Simulation summary

Task: estimate the HSE06 result for Ta2NbRu3GeSi2 (space group Amm2) (remark: doubtful: it includes the strain energy of another functional's geometry).
Answer: mixing energy relative to Ta₃Ru₃GeSi₂ and Nb₃Ru₃GeSi₂ in the P6̄2m structure -1.038 meV atom⁻¹